rev-vdW-DF2 gives Pt(111) with one top-layer Pt atom replaced by Zr a height of Zr relative to the top atomic plane of the clean surface of 0.06 Å, an off-centre displacement of the zirconium atom of 0.06 Å, a nearest Zr–Pt separation of 2.79 Å, an atoms-in-molecules (AIM) charge of zirconium of 1.78 e and a largest host-lattice atomic displacement u_max of 0.07 Å.
rev-vdW-DF2 predicts that Zr in place of one Si atom 1.4 Å below the Si-terminated MnP-type RhSi(011) surface (axes b < a < c) (remark: a whole plane shifted sideways, so it may depend on the slab's size) has a height of Zr relative to the top atomic plane of the clean surface of -1.52 Å, an off-centre displacement of the zirconium atom of 0.63 Å, a nearest Zr–Rh separation of 2.54 Å, a nearest Zr–Si separation of 2.81 Å, an atoms-in-molecules (AIM) charge of zirconium of 1.54 e and a largest host-lattice atomic displacement u_max of 0.65 Å.
rev-vdW-DF2 gives Zr in place of one Rh atom in the top plane of the stepped Rh(211) surface a height of Zr relative to the top atomic plane of the clean surface of 0.15 Å, an off-centre displacement of the zirconium atom of 0.22 Å, a nearest Zr–Rh separation of 2.60 Å, an atoms-in-molecules (AIM) charge of zirconium of 1.44 e and a largest host-lattice atomic displacement u_max of 0.06 Å.